Mo3PtRh2 (P-6m2, #187), with the lattice vectors of Mo3Rh2Ni / HSE06 / calculated band gap: 0.00 eV
CsPZn (P63/mmc, #194) / LDA (remark: without LO-TO splitting) / highest optical phonon frequency at Γ: 331 cm-1